Calculated properties

Q: What does PET-OMAD-S (machine-learned potential) give for Lu3TlC in Pm-3m (on the lattice of La3TlC) (remark: without LO-TO splitting)?
A: The top optical phonon is 227 cm⁻¹.

Task: estimate the r2SCAN result for hexagonal Fe-Co compound FeCo5 in P-62m, no. 189 (remark: without LO-TO splitting).
Answer: top optical phonon 249 cm⁻¹